First-principles data

| formula | space group | functional | remark | ΔH$_{mix}$ relative to YSc$_3$O$_6$ (R3) and YLu$_3$O$_6$ (R3) [meV atom⁻¹] |
|---|---|---|---|---|
| YLuSc$_2$O$_6$ | R3, rhombohedral | HSEsol | doubtful: it includes the strain energy of another functional's geometry | 12.81 |